Computed values

Task: estimate the r²SCAN result for monoclinic AsCuLaMgP (Cm).
Answer: density 5.158 g/cm³, mean distance to the closest neighbouring atom 2.594 Å, lattice parameter a 7.288 Å, cell length b 12.63 Å, cell parameter along the c axis 6.981 Å and conventional-cell β 90.10 deg

Task: estimate the GGA-PBEsol result for the (001) facet of orthorhombic AlCu2 (Cmcm) (d_slab = 6.4 Å).
Answer: E_vac − E_F 4.69 eV

Q: What does HSE give for the (101) surface of U2N2Te (I4/mmm) (3.7 Å film) (remark: doubtful)?
A: The electron affinity is 1.78 eV.

Task: estimate the r2SCAN+rVV10 result for tetragonal CoP2RuSc (I-4m2).
Answer: formation energy from the elements -0.99 eV/atom